{"formula": "triclinic ordered GeSe0.75S0.25", "sg": "P-1", "case": "In_Ge center, at the 2i position of the ordered alloy, a site surrounded by 1 S and 2 Se atoms at 2.53 Å on average", "xc": "r2SCAN+rVV10", "unpaired electrons (charge 0)": 1, "unpaired electrons (charge -1)": 0.0, "local moment on the In atom (charge 0, in its PAW sphere) [μB]": 0.20}
{"formula": "cubic ordered AlSb0.75As0.25", "sg": "P-43m", "case": "Mn_Al center, ordered phase of the alloy", "xc": "r2SCAN+rVV10", "unpaired electrons (charge 0)": 4, "unpaired electrons (charge -1)": 5, "local moment on the Mn atom (charge 0, in its PAW sphere) [μB]": 4.10, "local moment on the Mn atom (charge -1, in its PAW sphere) [μB]": 4.27}